First-principles data

PBEsol gives Sn4GeSi3 (space group Pmm2) (+1.2% biaxial strain in the (010) plane) an E_strained − E_unstrained of 2.816 meV per atom and an average in-plane stress (tensile positive) of 1.363 GPa.

PBE predicts that an isolated sheet of PtZrS2Se2 (+1.6% biaxial strain in its plane) (remark: doubtful: the k-points may have missed a band edge, or a crossing of bands) has an average electron effective mass of 0.43 m_e.